First-principles data

With optB88-vdW, we obtain for SnSiO4 (P63) a highest zone-centre vibration of the computed cell of 1108 cm⁻¹.
Calculations on antiperovskite Ti3InC (Pm-3m) with DFT (PBEsol) yield a highest zone-centre vibration of the computed cell of 661.7 cm⁻¹, a Poisson's ratio (Hill average) of 0.240, a longitudinal speed of sound in a polycrystal of 6.943 km/s, a transverse speed of sound in a polycrystal of 4.060 km/s and an elastic Debye temperature of 545.7 K.